Relaxed structures from a DFT study of Si at the coincidence interface of Cu(111) with Al-terminated α-Al2O3(0001)

They can include metastable forms and reference structures, such as a clean host or a free molecule. Learned potentials proposed many of the starting structures, and made any amorphous part.

A slab (Al32Cu94O48Si), relaxed in r2SCAN with the first 29 atoms held:
175
Lattice="8.8491 2.1896 0 -6.3208 6.5688 0 0 0 36.88" pbc="T T F"
O 0.33 1.472 13.375
O -2.054 2.278 13.415
O 4.767 2.576 13.393
O 2.378 3.343 13.393
O -0.175 3.919 13.4
O -2.837 4.761 13.4
O 4.237 5.027 13.393
O -5.208 5.547 13.375
O 1.584 5.838 13.415
O -0.777 6.645 13.4
O -3.318 7.209 13.415
O 1.09 8.306 13.375
Al 1.89 1.812 13.943
Al 6.336 2.918 13.943
Al -1.263 5.108 13.944
Al 3.155 6.215 13.943
Cu -2.489 2.88 16.008
Cu 0.013 2.957 16.011
Cu -3.764 5.079 16.011
Cu 1.28 5.161 16.008
Cu -2.579 7.284 16.008
Cu -0.038 7.289 16.011
Cu 1.235 0.764 16.216
Cu 2.517 2.939 16.158
Cu 5.047 2.898 16.158
Cu 7.571 2.875 16.216
Cu 3.818 5.109 16.158
Cu 2.575 7.307 16.216
Cu -1.263 5.108 16.338
Al -3.159 3.283 6.5
Al 1.266 4.379 6.499
Al -6.319 6.568 6.5
Al -1.895 7.663 6.499
O -1.109 1.205 6.765
O 3.316 2.3 6.765
O 0.777 2.816 6.766
O -1.56 3.643 6.766
O 5.201 3.909 6.765
O -4.268 4.489 6.766
O 2.865 4.737 6.765
O 0.155 5.583 6.766
O -2.383 6.099 6.766
O -4.72 6.927 6.765
O 2.041 7.193 6.765
O -0.297 8.021 6.766
Al 1.898 1.824 7.717
Al 6.322 2.919 7.717
Al -1.263 5.108 7.719
Al 3.162 6.203 7.717
Al -0.631 2.554 7.953
Al 3.794 3.649 7.953
Al -3.791 5.838 7.953
Al 0.633 6.933 7.953
O 2.886 0.793 8.973
O 0.511 1.485 8.971
O 7.309 1.888 8.971
O 4.935 2.58 8.974
O 2.298 3.195 8.974
O -0.277 4.077 8.975
O 6.721 4.29 8.973
O -2.649 4.77 8.975
O 4.149 5.171 8.974
O 1.775 5.863 8.973
O -0.863 6.478 8.975
O 3.562 7.573 8.971
Al -3.159 3.284 9.878
Al 1.265 4.378 9.878
Al -6.319 6.568 9.872
Al -1.894 7.663 9.878
Al 1.899 1.825 10.302
Al 6.321 2.919 10.302
Al -1.263 5.108 10.305
Al 3.162 6.201 10.302
O -0.982 1.035 11.193
O 3.445 2.126 11.203
O 0.86 3.013 11.195
O -1.775 3.619 11.204
O 5.287 4.108 11.203
O -4.139 4.317 11.195
O 2.65 4.712 11.203
O 0.284 5.409 11.204
O -2.297 6.297 11.204
O -4.931 6.902 11.193
O 2.124 7.388 11.193
O -0.509 7.995 11.195
Al -0.633 2.554 12.204
Al 3.794 3.649 12.213
Al -3.79 5.84 12.204
Al 0.634 6.931 12.204
Al -6.319 6.568 12.437
Al 4.433 1.099 12.451
Al 1.266 4.371 12.451
Al 5.683 5.476 12.451
Cu -1.249 2.209 18.143
Cu -3.776 6.535 18.143
Cu 1.237 6.559 18.142
Cu 1.249 2.199 18.185
Cu 3.778 2.175 18.158
Cu 6.315 2.159 18.184
Cu -2.557 4.335 18.183
Cu 0.048 4.365 18.184
Cu 2.532 4.39 18.16
Cu 5.071 4.361 18.159
Cu -1.28 6.605 18.187
Cu 3.816 6.567 18.185
Cu 2.53 8.751 18.235
Cu 2.522 1.433 20.215
Cu 0 1.453 20.246
Cu 5.046 1.454 20.244
Cu -1.258 3.639 20.222
Cu 1.276 3.634 20.242
Cu 3.793 3.634 20.218
Cu 6.33 3.631 20.213
Cu -5.05 5.819 20.249
Cu -2.527 5.816 20.225
Cu -0.007 5.825 20.226
Cu 2.524 5.833 20.216
Cu 5.05 5.813 20.241
Cu 1.257 8.005 20.243
Cu 1.262 0.707 22.308
Cu -2.524 2.898 22.279
Cu 0 2.904 22.299
Cu 2.53 2.893 22.286
Cu 5.055 2.904 22.291
Cu 7.584 2.895 22.297
Cu -3.791 5.086 22.302
Cu -1.266 5.087 22.3
Cu 1.262 5.094 22.288
Cu 3.785 5.09 22.292
Cu -2.538 7.271 22.295
Cu -0.011 7.275 22.299
Cu 2.523 7.276 22.308
Cu 3.788 2.158 24.348
Cu 2.519 4.351 24.346
Cu 5.055 4.357 24.342
Cu -1.268 2.158 24.352
Cu 1.265 2.165 24.359
Cu 6.317 2.159 24.356
Cu -2.529 4.343 24.363
Cu 0.001 4.358 24.362
Cu -3.806 6.533 24.384
Cu -1.28 6.532 24.37
Cu 1.245 6.546 24.365
Cu 3.79 6.546 24.368
Cu 2.523 8.726 24.383
Cu 0.012 1.436 26.42
Cu 2.537 1.425 26.422
Cu 5.055 1.411 26.406
Cu -1.259 3.6 26.418
Cu 1.265 3.628 26.432
Cu 3.776 3.611 26.386
Cu 6.307 3.614 26.405
Cu -2.542 5.777 26.441
Cu -0.015 5.823 26.447
Cu 2.499 5.819 26.391
Cu 5.069 5.805 26.413
Cu 1.25 8.005 26.449
Cu -5.071 5.804 26.479
Cu 3.777 5.099 28.344
Cu 5.033 2.872 28.394
Cu -2.544 7.186 28.45
Cu 1.278 0.725 28.537
Cu -2.489 2.876 28.547
Si 0.002 2.896 28.463
Cu 2.464 2.892 28.54
Cu 7.651 2.941 28.485
Cu -3.82 5.047 28.538
Cu -1.261 5.031 28.496
Cu 1.225 5.063 28.53
Cu -0.003 7.261 28.549
Cu 2.487 7.294 28.528
Cu 3.869 2.061 30.342
Cu 4.769 4.311 30.348
Cu 2.752 5.716 30.333
Cu 6.281 2.372 30.357

A slab (Al32Cu94O48Si), relaxed in r2SCAN with the first 29 atoms held:
175
Lattice="8.8491 2.1896 0 -6.3208 6.5688 0 0 0 36.88" pbc="T T F"
O 0.33 1.472 13.375
O -2.054 2.278 13.415
O 4.767 2.576 13.393
O 2.378 3.343 13.393
O -0.175 3.919 13.4
O -2.837 4.761 13.4
O 4.237 5.027 13.393
O -5.208 5.547 13.375
O 1.584 5.838 13.415
O -0.777 6.645 13.4
O -3.318 7.209 13.415
O 1.09 8.306 13.375
Al 1.89 1.812 13.943
Al 6.336 2.918 13.943
Al -1.263 5.108 13.944
Al 3.155 6.215 13.943
Cu -2.489 2.88 16.008
Cu 0.013 2.957 16.011
Cu -3.764 5.079 16.011
Cu 1.28 5.161 16.008
Cu -2.579 7.284 16.008
Cu -0.038 7.289 16.011
Cu 1.235 0.764 16.216
Cu 2.517 2.939 16.158
Cu 5.047 2.898 16.158
Cu 7.571 2.875 16.216
Cu 3.818 5.109 16.158
Cu 2.575 7.307 16.216
Cu -1.263 5.108 16.338
Al -3.159 3.283 6.498
Al 1.266 4.379 6.498
Al -6.319 6.568 6.501
Al -1.895 7.663 6.498
O -1.109 1.205 6.764
O 3.316 2.299 6.765
O 0.777 2.816 6.765
O -1.56 3.643 6.766
O 5.201 3.91 6.765
O -4.268 4.488 6.765
O 2.864 4.737 6.765
O 0.155 5.583 6.766
O -2.383 6.099 6.766
O -4.72 6.927 6.764
O 2.041 7.193 6.764
O -0.297 8.021 6.765
Al 1.898 1.824 7.716
Al 6.322 2.919 7.716
Al -1.263 5.108 7.718
Al 3.162 6.203 7.716
Al -0.631 2.554 7.953
Al 3.794 3.649 7.953
Al -3.791 5.838 7.953
Al 0.633 6.933 7.953
O 2.886 0.793 8.973
O 0.511 1.485 8.97
O 7.309 1.888 8.97
O 4.935 2.58 8.974
O 2.298 3.194 8.974
O -0.277 4.077 8.975
O 6.721 4.29 8.973
O -2.649 4.77 8.975
O 4.149 5.171 8.974
O 1.775 5.863 8.973
O -0.863 6.478 8.975
O 3.561 7.573 8.97
Al -3.159 3.284 9.878
Al 1.265 4.378 9.878
Al -6.319 6.568 9.872
Al -1.894 7.663 9.878
Al 1.899 1.825 10.302
Al 6.321 2.919 10.302
Al -1.263 5.108 10.304
Al 3.162 6.201 10.302
O -0.982 1.035 11.193
O 3.445 2.126 11.203
O 0.86 3.013 11.195
O -1.775 3.619 11.204
O 5.287 4.108 11.203
O -4.139 4.317 11.195
O 2.65 4.712 11.203
O 0.284 5.409 11.204
O -2.296 6.297 11.204
O -4.931 6.902 11.193
O 2.124 7.388 11.193
O -0.51 7.995 11.195
Al -0.633 2.554 12.203
Al 3.794 3.648 12.213
Al -3.79 5.84 12.203
Al 0.634 6.931 12.204
Al -6.319 6.568 12.437
Al 4.433 1.099 12.451
Al 1.266 4.37 12.451
Al 5.683 5.477 12.451
Cu -1.25 2.21 18.146
Cu -3.775 6.537 18.142
Cu 1.236 6.561 18.139
Cu 1.248 2.2 18.184
Cu 3.776 2.176 18.159
Cu 6.315 2.16 18.185
Cu -2.559 4.335 18.182
Cu 0.046 4.364 18.184
Cu 2.531 4.391 18.16
Cu 5.071 4.36 18.159
Cu -1.281 6.606 18.187
Cu 3.815 6.568 18.185
Cu 2.528 8.754 18.234
Cu 2.519 1.437 20.214
Cu -0.003 1.454 20.249
Cu 5.046 1.456 20.243
Cu -1.263 3.641 20.226
Cu 1.275 3.636 20.243
Cu 3.791 3.634 20.219
Cu 6.329 3.634 20.216
Cu -5.051 5.821 20.244
Cu -2.529 5.816 20.221
Cu -0.006 5.826 20.22
Cu 2.52 5.835 20.217
Cu 5.049 5.812 20.241
Cu 1.257 8.008 20.244
Cu 1.257 0.71 22.303
Cu -2.53 2.897 22.291
Cu -0.006 2.909 22.299
Cu 2.525 2.897 22.292
Cu 5.052 2.905 22.291
Cu 7.579 2.901 22.303
Cu -3.795 5.086 22.297
Cu -1.266 5.094 22.295
Cu 1.257 5.098 22.295
Cu 3.779 5.091 22.29
Cu -2.541 7.273 22.281
Cu -0.011 7.277 22.295
Cu 2.522 7.282 22.307
Cu 3.786 2.156 24.34
Cu -2.525 4.357 24.35
Cu 5.043 4.357 24.344
Cu -1.268 2.166 24.369
Cu 1.249 2.166 24.358
Cu 6.309 2.164 24.358
Cu -0.01 4.364 24.368
Cu 2.515 4.352 24.355
Cu -3.806 6.539 24.366
Cu -1.284 6.55 24.361
Cu 3.786 6.548 24.363
Cu 1.249 6.556 24.368
Cu 2.519 8.738 24.38
Cu 2.512 1.433 26.401
Cu 5.047 1.428 26.427
Cu -1.264 3.615 26.429
Cu 1.241 3.619 26.424
Cu 3.785 3.605 26.392
Cu 6.3 3.617 26.407
Cu -2.55 5.802 26.423
Cu -0.018 5.823 26.42
Cu 2.512 5.811 26.401
Cu 5.068 5.817 26.391
Cu -0.007 1.429 26.451
Cu -5.078 5.807 26.453
Cu 1.255 8.005 26.451
Cu 3.852 5.093 28.38
Cu -2.53 7.228 28.447
Cu 1.249 0.698 28.512
Cu 5.034 2.832 28.476
Cu -2.518 2.902 28.462
Cu -0.032 2.878 28.523
Cu 2.476 2.912 28.454
Cu 7.585 2.88 28.499
Cu -3.807 5.087 28.52
Cu -1.287 5.07 28.458
Cu 1.198 5.075 28.481
Cu -0.01 7.257 28.515
Cu 2.515 7.275 28.56
Si 2.592 5.668 30.243
Cu 2.676 1.511 30.343
Cu 6.226 3.644 30.345
Cu 3.772 3.7 30.408

A slab (Al32Cu95O48Si), relaxed in r2SCAN with the first 29 atoms held:
176
Lattice="8.8491 2.1896 0 -6.3208 6.5688 0 0 0 36.88" pbc="T T F"
O 0.33 1.472 13.375
O -2.054 2.278 13.415
O 4.767 2.576 13.393
O 2.378 3.343 13.393
O -0.175 3.919 13.4
O -2.837 4.761 13.4
O 4.237 5.027 13.393
O -5.208 5.547 13.375
O 1.584 5.838 13.415
O -0.777 6.645 13.4
O -3.318 7.209 13.415
O 1.09 8.306 13.375
Al 1.89 1.812 13.943
Al 6.336 2.918 13.943
Al -1.263 5.108 13.944
Al 3.155 6.215 13.943
Cu -2.489 2.88 16.008
Cu 0.013 2.957 16.011
Cu -3.764 5.079 16.011
Cu 1.28 5.161 16.008
Cu -2.579 7.284 16.008
Cu -0.038 7.289 16.011
Cu 1.235 0.764 16.216
Cu 2.517 2.939 16.158
Cu 5.047 2.898 16.158
Cu 7.571 2.875 16.216
Cu 3.818 5.109 16.158
Cu 2.575 7.307 16.216
Cu -1.263 5.108 16.338
Al -3.159 3.283 6.5
Al 1.266 4.379 6.5
Al -6.319 6.568 6.5
Al -1.895 7.663 6.5
O -1.109 1.205 6.766
O 3.316 2.299 6.766
O 0.777 2.815 6.766
O -1.56 3.643 6.767
O 5.201 3.909 6.766
O -4.268 4.488 6.766
O 2.864 4.737 6.766
O 0.155 5.583 6.767
O -2.383 6.099 6.767
O -4.721 6.927 6.766
O 2.041 7.194 6.766
O -0.297 8.021 6.766
Al 1.898 1.824 7.717
Al 6.322 2.919 7.717
Al -1.263 5.108 7.72
Al 3.162 6.203 7.717
Al -0.631 2.554 7.954
Al 3.794 3.649 7.954
Al -3.791 5.838 7.954
Al 0.633 6.933 7.954
O 2.886 0.793 8.974
O 0.511 1.485 8.972
O 7.309 1.888 8.972
O 4.935 2.58 8.974
O 2.298 3.195 8.975
O -0.276 4.077 8.976
O 6.721 4.29 8.974
O -2.649 4.77 8.975
O 4.149 5.171 8.974
O 1.775 5.863 8.974
O -0.863 6.478 8.976
O 3.561 7.573 8.972
Al -3.159 3.284 9.879
Al 1.265 4.378 9.878
Al -6.319 6.568 9.873
Al -1.894 7.663 9.879
Al 1.899 1.825 10.303
Al 6.32 2.919 10.303
Al -1.263 5.108 10.305
Al 3.162 6.201 10.303
O -0.982 1.035 11.194
O 3.445 2.126 11.203
O 0.86 3.013 11.196
O -1.775 3.619 11.204
O 5.287 4.108 11.203
O -4.139 4.317 11.196
O 2.65 4.712 11.203
O 0.284 5.409 11.204
O -2.297 6.297 11.204
O -4.931 6.902 11.194
O 2.124 7.388 11.194
O -0.51 7.995 11.196
Al -0.633 2.554 12.204
Al 3.794 3.649 12.213
Al -3.79 5.84 12.204
Al 0.634 6.931 12.204
Al -6.319 6.568 12.437
Al 4.433 1.099 12.451
Al 1.267 4.37 12.451
Al 5.683 5.476 12.451
Cu -1.25 2.212 18.143
Cu -3.774 6.54 18.142
Cu 1.236 6.562 18.141
Cu 1.249 2.202 18.183
Cu 3.778 2.179 18.16
Cu 6.315 2.162 18.182
Cu -2.556 4.337 18.186
Cu 0.048 4.368 18.188
Cu 2.532 4.391 18.16
Cu 5.071 4.364 18.16
Cu -1.28 6.608 18.188
Cu 3.816 6.571 18.183
Cu 2.529 8.755 18.235
Cu 2.524 1.439 20.216
Cu -0.001 1.46 20.245
Cu 5.05 1.461 20.246
Cu -1.26 3.645 20.228
Cu 1.278 3.636 20.246
Cu 3.792 3.638 20.22
Cu 6.33 3.639 20.213
Cu -5.048 5.824 20.242
Cu -2.526 5.822 20.227
Cu -0.008 5.829 20.23
Cu 2.521 5.835 20.213
Cu 5.047 5.817 20.241
Cu 1.254 8.01 20.24
Cu 1.263 0.718 22.297
Cu -2.532 2.908 22.285
Cu -0.002 2.914 22.304
Cu 2.534 2.898 22.295
Cu 5.053 2.915 22.294
Cu 7.578 2.907 22.292
Cu -3.79 5.092 22.3
Cu -1.267 5.095 22.313
Cu 1.258 5.095 22.29
Cu 3.78 5.092 22.291
Cu -2.529 7.281 22.293
Cu -0.01 7.283 22.306
Cu 2.522 7.282 22.289
Cu -1.276 2.179 24.349
Cu 3.783 6.55 24.346
Cu 2.521 8.74 24.342
Cu 1.264 2.175 24.357
Cu 3.796 2.17 24.364
Cu 6.309 2.177 24.356
Cu -2.535 4.36 24.377
Cu -0.004 4.365 24.388
Cu 2.519 4.353 24.356
Cu 5.042 4.369 24.354
Cu 1.254 6.545 24.357
Cu -3.794 6.552 24.359
Cu -1.275 6.551 24.39
Cu -0.002 1.441 26.383
Cu 2.532 1.44 26.425
Cu 5.057 1.446 26.447
Cu -1.28 3.62 26.442
Cu 1.269 3.62 26.434
Cu 3.779 3.617 26.435
Cu 6.299 3.636 26.41
Cu -5.066 5.807 26.399
Cu -2.548 5.816 26.449
Cu 2.514 5.804 26.405
Cu 5.033 5.812 26.42
Cu 1.248 8.008 26.391
Cu -0.001 5.827 26.457
Cu 1.298 0.651 28.436
Cu 7.609 2.93 28.404
Cu 2.47 7.249 28.424
Cu -2.528 2.901 28.499
Cu -0.011 2.929 28.458
Cu 5.015 2.881 28.51
Cu -3.774 5.058 28.499
Cu -1.268 5.096 28.486
Cu 1.24 5.068 28.507
Cu 3.735 5.071 28.464
Cu -2.526 7.269 28.496
Cu -0.02 7.288 28.537
Cu 2.5 2.879 28.561
Cu 1.022 1.942 30.377
Cu 6.485 2.446 30.41
Cu 4.97 4.431 30.378
Cu 3.678 6.59 30.385
Si 2.489 8.634 30.385

A slab (Al32Cu95O48), relaxed in r2SCAN with the first 29 atoms held:
175
Lattice="8.8491 2.1896 0 -6.3208 6.5688 0 0 0 36.88" pbc="T T F"
O 0.33 1.472 13.375
O -2.054 2.278 13.415
O 4.767 2.576 13.393
O 2.378 3.343 13.393
O -0.175 3.919 13.4
O -2.837 4.761 13.4
O 4.237 5.027 13.393
O -5.208 5.547 13.375
O 1.584 5.838 13.415
O -0.777 6.645 13.4
O -3.318 7.209 13.415
O 1.09 8.306 13.375
Al 1.89 1.812 13.943
Al 6.336 2.918 13.943
Al -1.263 5.108 13.944
Al 3.155 6.215 13.943
Cu -2.489 2.88 16.008
Cu 0.013 2.957 16.011
Cu -3.764 5.079 16.011
Cu 1.28 5.161 16.008
Cu -2.579 7.284 16.008
Cu -0.038 7.289 16.011
Cu 1.235 0.764 16.216
Cu 2.517 2.939 16.158
Cu 5.047 2.898 16.158
Cu 7.571 2.875 16.216
Cu 3.818 5.109 16.158
Cu 2.575 7.307 16.216
Cu -1.263 5.108 16.338
Al -3.159 3.283 6.5
Al 1.266 4.379 6.5
Al -6.319 6.568 6.5
Al -1.895 7.663 6.5
O -1.109 1.205 6.766
O 3.316 2.299 6.766
O 0.777 2.815 6.766
O -1.56 3.643 6.767
O 5.201 3.909 6.766
O -4.268 4.489 6.766
O 2.864 4.737 6.766
O 0.155 5.583 6.767
O -2.383 6.099 6.767
O -4.721 6.927 6.766
O 2.041 7.194 6.766
O -0.297 8.021 6.766
Al 1.898 1.824 7.718
Al 6.322 2.919 7.718
Al -1.263 5.108 7.72
Al 3.162 6.203 7.718
Al -0.631 2.554 7.954
Al 3.794 3.649 7.954
Al -3.791 5.838 7.954
Al 0.633 6.933 7.954
O 2.886 0.793 8.974
O 0.511 1.485 8.972
O 7.309 1.888 8.972
O 4.935 2.58 8.975
O 2.298 3.195 8.975
O -0.276 4.077 8.976
O 6.721 4.29 8.974
O -2.649 4.77 8.976
O 4.149 5.171 8.975
O 1.775 5.863 8.974
O -0.863 6.478 8.976
O 3.561 7.573 8.972
Al -3.159 3.284 9.879
Al 1.265 4.378 9.879
Al -6.319 6.568 9.873
Al -1.894 7.663 9.879
Al 1.899 1.825 10.303
Al 6.32 2.919 10.303
Al -1.263 5.108 10.305
Al 3.163 6.201 10.303
O -0.982 1.035 11.194
O 3.445 2.126 11.203
O 0.86 3.013 11.196
O -1.775 3.619 11.204
O 5.287 4.108 11.203
O -4.139 4.317 11.196
O 2.65 4.712 11.203
O 0.284 5.409 11.204
O -2.297 6.297 11.204
O -4.931 6.902 11.194
O 2.124 7.388 11.194
O -0.51 7.995 11.196
Al -0.633 2.554 12.204
Al 3.794 3.649 12.213
Al -3.79 5.84 12.204
Al 0.634 6.931 12.204
Al -6.319 6.568 12.437
Al 4.432 1.099 12.451
Al 1.267 4.37 12.451
Al 5.682 5.476 12.451
Cu -1.25 2.212 18.143
Cu -3.775 6.539 18.142
Cu 1.235 6.563 18.143
Cu 1.248 2.203 18.185
Cu 3.777 2.179 18.159
Cu 6.315 2.162 18.183
Cu -2.558 4.338 18.184
Cu 0.048 4.368 18.186
Cu 2.532 4.392 18.159
Cu 5.07 4.363 18.16
Cu -1.28 6.608 18.187
Cu 3.816 6.571 18.184
Cu 2.529 8.755 18.235
Cu 2.522 1.44 20.215
Cu -0.003 1.459 20.247
Cu 5.047 1.459 20.243
Cu -1.261 3.644 20.225
Cu 1.274 3.64 20.244
Cu 3.791 3.639 20.221
Cu 6.328 3.638 20.214
Cu -5.05 5.825 20.246
Cu -2.529 5.822 20.225
Cu -0.008 5.831 20.228
Cu 2.521 5.836 20.214
Cu 5.049 5.818 20.239
Cu 1.254 8.012 20.244
Cu 1.259 0.719 22.303
Cu -2.532 2.906 22.285
Cu -0.003 2.913 22.302
Cu 2.526 2.902 22.291
Cu 5.053 2.911 22.291
Cu 7.577 2.907 22.299
Cu -3.795 5.092 22.302
Cu -1.27 5.096 22.302
Cu 1.257 5.102 22.294
Cu 3.783 5.097 22.291
Cu -2.537 7.281 22.291
Cu -0.012 7.285 22.304
Cu 2.521 7.284 22.297
Cu 5.048 4.365 24.349
Cu -1.272 2.18 24.356
Cu 1.258 2.177 24.367
Cu 3.783 2.172 24.351
Cu 6.31 2.178 24.362
Cu -2.535 4.361 24.367
Cu -0.008 4.368 24.372
Cu 2.518 4.366 24.351
Cu -1.28 6.549 24.372
Cu -3.802 6.551 24.366
Cu 1.249 6.559 24.369
Cu 3.78 6.556 24.361
Cu 2.517 8.743 24.36
Cu -0.009 1.437 26.418
Cu 2.522 1.436 26.425
Cu 5.042 1.431 26.41
Cu -1.281 3.623 26.439
Cu 1.262 3.635 26.42
Cu 3.777 3.624 26.409
Cu 6.316 3.637 26.415
Cu -5.078 5.814 26.43
Cu -2.548 5.817 26.437
Cu -0.008 5.819 26.439
Cu 2.504 5.824 26.415
Cu 5.045 5.812 26.406
Cu 1.249 8.021 26.435
Cu 5.031 2.868 28.42
Cu 3.74 5.083 28.42
Cu 1.269 0.663 28.485
Cu -2.536 2.908 28.516
Cu -0.023 2.925 28.455
Cu 2.529 2.897 28.497
Cu 7.62 2.925 28.501
Cu -3.784 5.092 28.473
Cu -1.273 5.094 28.474
Cu 1.243 5.081 28.511
Cu -2.536 7.27 28.505
Cu -0.013 7.259 28.492
Cu 2.48 7.286 28.51
Cu 1.192 2.146 30.303
Cu 6.272 2.268 30.334
Cu 4.92 4.285 30.347
Cu 3.835 6.46 30.333
